Relaxed structures from a DFT study of interstitial O near the interface of SiO2 on 4H-SiC(1-100)

They can include metastable forms and reference structures, such as a clean host or a free molecule. Learned potentials proposed many of the starting structures, and made any amorphous part.

A periodic cell (C160H8O139Si224, charge -2), relaxed in HSE06:
531
Lattice="12.3112 10.0772 0 -12.3112 10.0772 0 -0.1149 0.7693 25.09" pbc="T T T"
Si -4.683 5.166 0.21
C -4.536 7.068 0.212
C 7.777 7.056 0.162
C -7.702 7.188 0.173
H 3.018 9.944 0.201
H -9.284 10.023 0.202
Si -4.709 15.241 0.205
Si 4.528 15.354 0.2
Si 4.503 5.221 0.299
Si 1.49 5.275 0.342
C 1.5 7.172 0.284
Si 1.472 15.364 0.33
C 1.485 17.254 0.255
Si -1.563 5.132 0.389
C -1.56 7.023 0.391
Si -1.585 15.211 0.374
C -1.573 17.101 0.363
Si 6.051 7.867 0.463
C 4.528 6.943 0.562
C 6.113 9.718 1.018
Si -9.258 7.754 1.147
Si -6.14 7.763 1.071
Si 3.026 12.853 1.137
C -6.215 14.599 1.084
C 6.076 14.68 1.086
Si -0.025 2.637 1.19
Si 2.997 2.743 1.153
C -3.165 4.536 1.158
C -0.018 4.523 1.204
C 2.979 4.59 1.241
Si -3.088 7.747 1.217
Si -0.018 7.743 1.208
Si 3.08 7.689 1.224
Si 9.177 7.745 1.187
C -9.276 9.617 1.222
C -6.142 9.64 1.189
C -3.118 9.639 1.213
C -0.081 9.626 1.229
C 3.032 9.588 1.238
C 9.168 9.648 1.17
Si -0.02 12.716 1.182
Si -6.208 12.756 1.168
Si 6.112 12.799 1.175
C -3.168 14.607 1.153
C -0.018 14.604 1.184
C 3.029 14.751 1.198
Si -0.047 17.822 1.198
C -0.093 19.698 1.214
Si -3.13 2.688 1.256
Si -3.134 12.767 1.253
Si 7.606 10.239 2.038
Si -7.722 10.271 2.042
Si 4.594 10.258 1.992
C -7.766 12.155 2.022
C 1.528 12.152 2.045
C 4.552 12.178 2.002
C 1.505 2.05 2.065
C -1.577 2.069 2.099
Si 1.505 10.248 2.064
Si 10.695 10.25 2.101
Si -10.83 10.25 2.064
Si -4.644 10.255 2.117
Si -1.587 10.254 2.123
C -4.673 12.137 2.095
C -1.571 12.148 2.094
C 7.631 12.156 2.089
Si -6.201 5.222 2.896
Si -3.135 5.204 2.937
Si 6.106 5.27 2.873
C -6.162 7.117 2.874
Si -3.146 15.287 2.927
C -3.104 17.18 2.95
C 3.053 17.207 2.934
Si -0.029 5.191 2.972
Si 3.038 5.242 2.97
C -3.106 7.1 2.968
C -0.035 7.091 2.974
C 3.005 7.12 3.025
C 6.163 7.099 2.967
Si -0.035 15.269 2.957
Si 3.042 15.32 2.96
C -0.027 17.168 2.957
Si 1.503 2.697 3.833
C -4.672 4.587 3.819
C -1.591 4.581 3.836
C 4.582 4.586 3.814
Si -7.71 7.748 3.794
Si -4.647 7.73 3.827
Si 4.632 7.721 3.771
Si 7.631 7.714 3.808
C -10.82 9.618 3.84
C -7.72 9.63 3.822
C 1.489 9.628 3.849
C 4.595 9.634 3.794
C 7.651 9.618 3.822
Si -7.745 12.789 3.802
Si -4.663 12.787 3.84
Si -1.575 12.777 3.848
Si 1.511 12.772 3.822
Si 4.568 12.774 3.794
Si 7.649 12.769 3.839
C -4.667 14.662 3.817
C -1.587 14.662 3.827
C 4.583 14.672 3.816
Si -1.579 17.798 3.836
Si 1.508 17.813 3.833
Si -1.576 2.693 3.851
C 1.497 4.58 3.874
Si -1.566 7.723 3.853
Si 1.498 7.734 3.875
C -4.645 9.613 3.87
C -1.58 9.612 3.878
C 10.724 9.61 3.859
C 1.508 14.665 3.85
Si -0.045 0.174 4.724
C -0.039 2.069 4.728
Si 3.055 10.246 4.689
Si 6.116 10.248 4.69
Si 9.18 10.247 4.716
Si -9.27 10.256 4.704
Si -6.191 10.262 4.716
Si -3.111 10.255 4.747
Si -0.034 10.256 4.735
C -9.273 12.146 4.71
C -6.203 12.15 4.699
C -3.113 12.149 4.731
C 3.042 12.15 4.702
C 9.194 12.148 4.73
C -0.034 12.154 4.72
C 6.106 12.15 4.695
Si -4.656 5.218 5.594
Si -1.58 5.218 5.607
Si 1.496 5.221 5.632
Si 4.586 5.233 5.575
C -7.716 7.116 5.582
C -4.647 7.11 5.604
C -1.574 7.109 5.63
C 4.585 7.124 5.601
C 7.69 7.12 5.62
Si -4.654 15.311 5.58
Si -1.58 15.298 5.598
Si 1.501 15.295 5.619
Si 4.585 15.297 5.587
C -1.565 17.187 5.617
C 1.51 17.188 5.618
C 1.487 7.113 5.657
Si -0.043 2.701 6.489
C -3.113 4.588 6.493
C -0.054 4.589 6.515
C 3.049 4.592 6.503
Si -6.181 7.741 6.477
Si -3.11 7.738 6.499
Si -0.043 7.737 6.525
Si 3.055 7.733 6.491
Si 6.134 7.735 6.465
C -9.269 9.624 6.485
C -6.184 9.627 6.489
C -3.104 9.626 6.517
C -0.039 9.626 6.513
C 3.043 9.626 6.481
C 6.128 9.628 6.476
C 9.207 9.629 6.499
Si -9.273 12.782 6.47
Si -6.191 12.784 6.455
Si -3.107 12.783 6.493
Si -0.04 12.78 6.484
Si 3.039 12.774 6.466
Si 6.118 12.772 6.453
Si 9.203 12.775 6.494
C -6.193 14.668 6.466
C -3.108 14.669 6.489
C -0.046 14.668 6.503
C 3.049 14.666 6.499
C 6.115 14.663 6.471
Si -3.104 17.816 6.497
Si -0.036 17.813 6.501
Si 3.055 17.814 6.484
C -0.037 19.7 6.501
Si 4.587 10.252 7.343
C 4.584 12.149 7.325
C -7.727 12.152 7.327
C -1.568 2.083 7.403
C 1.491 2.075 7.36
Si -10.811 10.259 7.37
Si -7.727 10.258 7.351
Si -4.645 10.262 7.372
Si -1.566 10.264 7.4
Si 1.505 10.257 7.371
Si 7.665 10.257 7.359
Si 10.742 10.262 7.388
C -4.653 12.154 7.354
C -1.565 12.162 7.4
C 1.492 12.152 7.357
C 7.657 12.152 7.353
C -6.17 7.113 8.249
C 6.145 7.116 8.247
Si -6.19 15.303 8.223
Si 6.119 15.298 8.231
Si -3.107 5.224 8.265
Si -0.057 5.223 8.287
Si 3.051 5.222 8.279
C -3.106 7.117 8.279
C -0.05 7.115 8.31
C 3.054 7.116 8.286
Si -3.103 15.306 8.257
Si -0.053 15.3 8.278
Si 3.051 15.296 8.278
C -3.093 17.197 8.279
C -0.038 17.192 8.29
C 3.06 17.19 8.273
Si 1.484 2.696 9.12
C -4.66 4.593 9.097
Si -7.691 7.73 9.139
Si 4.622 7.729 9.135
Si 7.675 7.746 9.143
C -7.717 9.614 9.118
C -4.634 9.631 9.146
C 4.594 9.614 9.117
C 7.68 9.632 9.139
Si -7.721 12.783 9.07
Si -4.651 12.786 9.112
Si 1.484 12.771 9.118
Si 4.59 12.778 9.069
Si 7.659 12.782 9.113
C -4.657 14.672 9.092
C 1.486 14.662 9.147
Si 1.511 17.818 9.148
Si -1.564 2.711 9.182
C -1.59 4.602 9.219
C 1.485 4.586 9.151
C 4.608 4.593 9.165
Si -4.641 7.747 9.153
Si -1.588 7.746 9.193
Si 1.509 7.74 9.156
C -10.812 9.627 9.152
C -1.56 9.635 9.181
C 1.497 9.628 9.156
C 10.756 9.636 9.172
Si -1.563 12.789 9.179
C -1.585 14.681 9.211
C 4.605 14.668 9.166
Si -1.579 17.824 9.182
C -9.261 12.122 9.904
C 3.05 12.122 9.902
C 6.106 12.145 9.95
Si -9.253 10.226 9.996
Si 3.059 10.224 9.998
Si -6.186 10.264 9.984
Si -3.098 10.274 10.042
Si 6.127 10.262 9.979
Si 9.215 10.274 10.034
C -6.205 12.146 9.95
C -3.119 12.156 10.014
C 9.191 12.156 10.015
C -0.016 2.096 10.105
Si -0.027 10.269 10.079
C -0.017 12.174 10.102
Si -0.024 20.346 10.075
Si -4.665 5.234 10.838
Si -4.662 15.314 10.83
Si 1.48 5.235 10.911
C -7.645 7.114 10.927
C -4.634 7.134 10.94
C 1.514 7.126 10.937
C 4.668 7.115 10.923
C 7.683 7.135 10.93
Si 1.481 15.313 10.907
C 1.517 17.203 10.928
Si 4.649 5.221 10.966
Si -1.598 5.257 11.018
C -1.607 7.151 11.003
Si -1.594 15.336 11.008
Si 4.648 15.297 10.97
C -1.596 17.229 10.99
Si -9.276 12.777 11.595
Si 3.035 12.78 11.591
C 3.034 4.585 11.729
C 6.138 9.68 11.749
Si -6.244 12.756 11.696
Si 6.067 12.753 11.695
C 3.033 14.667 11.731
C -3.194 4.565 11.778
Si 3.112 7.696 11.762
Si -6.138 7.807 11.828
Si -0.033 7.763 11.809
Si 6.177 7.806 11.817
C -9.235 9.569 11.778
C 3.072 9.569 11.787
C -6.174 9.68 11.752
C -3.092 9.699 11.836
C 9.226 9.699 11.828
Si -3.103 12.766 11.777
Si 9.207 12.764 11.78
C -6.102 14.627 11.843
C -3.19 14.644 11.77
C 6.206 14.626 11.847
Si -0.03 17.838 11.804
Si 3.109 17.774 11.762
Si -0.013 2.754 11.913
C -0.047 4.65 11.924
Si -3.142 7.822 11.876
C -0.023 9.628 11.881
Si -0.015 12.833 11.909
C -0.046 14.728 11.919
Si -3.134 17.899 11.856
C -0.013 19.703 11.877
C 1.616 2.055 12.641
Si -7.72 10.282 12.634
Si 4.592 10.283 12.634
C 1.614 12.14 12.633
C -7.796 12.17 12.576
C -4.708 12.203 12.62
C 4.513 12.172 12.572
C 7.602 12.201 12.621
C -1.577 2.092 12.7
Si -10.734 10.228 12.671
Si 1.566 10.238 12.669
Si -4.665 10.338 12.657
Si 7.65 10.335 12.65
C -1.577 12.171 12.701
Si -1.551 10.301 12.785
Si 10.77 10.299 12.777
O -3.618 4.943 13.132
O -3.61 15.018 13.125
O 3.294 6.916 13.208
O 3.278 17.004 13.216
O -0.074 7.103 13.312
O -0.076 17.178 13.306
Si 2.992 5.332 13.427
O 6.391 7.51 13.447
Si 2.986 15.415 13.43
O -5.932 7.518 13.462
O -3.35 7.578 13.511
Si -5.15 14.523 13.496
Si 7.153 14.52 13.503
O -3.33 17.647 13.487
Si 0.087 5.508 13.607
Si 0.083 15.582 13.603
H -1.644 2.478 13.726
H -1.646 12.564 13.723
O 2.123 2.528 13.923
O 2.121 12.613 13.915
O -4.994 12.913 13.86
O 7.314 12.91 13.862
H -7.683 9.833 14.04
H 4.632 9.838 14.042
Si -8.548 12.857 14.106
Si 3.761 12.864 14.099
O 1.571 5.25 14.176
O -10.543 9.737 14.205
O -4.709 9.744 14.177
O 7.617 9.732 14.166
O 1.704 9.783 14.215
O 1.564 15.331 14.179
O 4.004 4.403 14.304
Si -4.663 8.119 14.333
Si 7.667 8.106 14.307
O 3.998 14.487 14.306
O -1.494 9.862 14.367
O 10.866 9.861 14.356
O -5.674 5.116 14.843
O -0.904 5.09 14.81
O -5.65 15.201 14.836
O -0.911 15.154 14.8
O -8.114 12.174 15.477
O 4.201 12.173 15.464
O 2.788 7.785 15.632
Si -10.489 9.03 15.65
Si 1.758 9.04 15.64
O 2.848 17.846 15.735
O 7.687 7.833 15.897
O -4.665 7.863 15.931
Si -1.13 9.445 15.894
Si -1.071 19.506 15.875
O 0.237 8.57 15.956
O 0.3 18.641 15.952
Si -6.201 15.262 16.347
Si -0.946 4.689 16.374
O 5.054 6.412 16.377
Si -0.97 14.768 16.368
Si 6.129 15.239 16.37
O -1.265 3.104 16.455
O -7.197 6.422 16.461
O -1.304 13.189 16.477
O -2.273 18.69 16.537
O -2.353 8.688 16.594
Si 3.967 7.535 16.726
O -9.964 10.124 16.733
O 2.301 10.102 16.749
Si -8.276 7.549 16.828
O -0.831 10.717 16.825
O 11.512 10.701 16.819
Si -8.088 12.933 16.906
Si 4.209 12.914 16.902
O -6.802 13.881 16.93
O 4.642 9.017 16.989
O 5.487 13.875 16.951
O 2.981 3.864 17.114
O 0.475 4.929 17.147
O -2.153 5.467 17.092
O -7.631 9.043 17.084
O 2.952 13.908 17.099
O 0.455 15.003 17.141
O -2.183 15.556 17.064
O -4.851 5.255 17.23
Si -3.799 8.381 17.241
Si 8.577 8.374 17.174
O -4.9 15.41 17.242
Si -0.589 2.048 17.477
Si -0.638 12.131 17.502
O 0.965 2.429 17.705
Si 3.64 10.132 17.676
Si -8.662 10.169 17.708
O 0.916 12.503 17.734
O 7.948 9.742 17.82
Si 1.533 13.996 17.847
Si 1.558 3.932 17.857
O 4.221 11.633 17.894
O -8.072 11.665 17.917
Si -3.49 5.55 17.997
O -4.492 9.668 17.996
Si -3.513 15.65 17.98
O 3.155 7.123 18.068
O 3.302 17.213 18.215
O -3.635 7.154 18.321
O -3.615 17.262 18.304
O -1.235 2.199 18.939
O -1.297 12.258 18.962
O 3.315 9.549 19.146
O -3.431 14.475 19.105
O -3.397 4.408 19.152
O -9.068 9.623 19.177
O 1.834 4.336 19.39
Si 3.441 7.949 19.438
Si 8.141 10.264 19.376
O 1.825 14.406 19.377
Si -4.25 10.239 19.536
Si -8.911 8.048 19.553
O 9.697 9.845 19.584
O 4.996 7.546 19.728
O -2.681 9.809 19.669
O 7.964 11.907 19.707
O -4.402 11.905 19.802
O -7.426 7.813 20.122
O 7.136 9.298 20.22
Si -3.79 13.418 20.313
Si 8.589 13.362 20.306
O -0.507 18.315 20.3
O 2.247 7.592 20.444
O -0.467 8.277 20.425
Si -0.998 2.22 20.543
O -5.256 9.35 20.505
O 2.167 17.721 20.481
Si -1.072 12.324 20.567
Si -1.553 19.502 20.725
Si 6.053 8.208 20.786
Si -1.581 9.423 20.797
Si 1.251 4.39 20.904
Si 1.22 14.456 20.877
O 0.199 3.169 21.035
O 11.594 10.783 21.044
O 0.168 13.241 21.024
O 0.439 15.874 21.02
O -2.387 2.828 21.098
O 0.484 5.819 21.064
Si 0.775 7.417 21.096
Si -6.165 8.098 21.09
O -0.814 10.82 21.111
O -2.442 12.991 21.11
Si 0.68 17.475 21.053
O -5.351 6.703 21.263
O -4.617 14.418 21.336
O 7.794 14.28 21.421
O 6.772 6.919 21.48
O 4.977 9.123 21.57
O 9.796 8.976 21.923
O 2.46 4.15 21.977
O -2.575 8.951 21.967
O 2.437 14.247 21.953
Si -4.497 5.657 22.181
Si -4.58 15.85 22.169
O -3.088 16.541 22.234
O -3.051 6.419 22.361
O -6.831 8.355 22.531
O 0.886 7.951 22.593
O 0.661 18.004 22.559
Si -2.844 17.954 23.036
Si -2.896 7.874 23.095
Si 4.616 9.601 23.054
O -9.371 8.985 23.153
O 3.065 9.25 23.318
O 4.926 11.181 23.353
Si 2.754 4.484 23.548
Si 2.742 14.592 23.511
Si -7.834 8.932 23.64
O -4.986 5.484 23.726
Si 1.546 8.86 23.74
O -11.547 10.306 23.714
O 0.767 10.311 23.732
O -4.95 15.542 23.717
Si 1.408 18.878 23.674
O 4.108 5.335 23.844
O -7.331 10.487 23.764
O 7.665 11.083 23.806
O 4.09 15.501 23.777
O 1.454 5.393 23.936
O -4.272 8.229 23.929
O 8.149 8.195 23.908
O 5.803 8.971 23.903
O -1.822 10.926 23.933
O 10.492 10.938 23.905
O -4.659 10.957 23.896
O 1.456 15.506 23.916
O -1.57 18.134 24.037
H -1.637 5.483 24.069
O -1.619 8.081 24.069
H -1.664 15.556 24.052
Si 6.156 11.374 24.425
Si -0.341 1.029 24.594
O 2.811 3.207 24.599
Si -0.333 11.101 24.608
Si -6.132 11.185 24.591
Si -3.241 11.271 24.644
Si 9.064 11.299 24.603
O 2.841 13.347 24.579
O -0.109 2.643 24.801
O -0.11 12.722 24.796
O -6.343 12.783 24.778
O -3.231 12.888 24.845
O 9.123 12.916 24.843
O 6.073 12.978 24.752
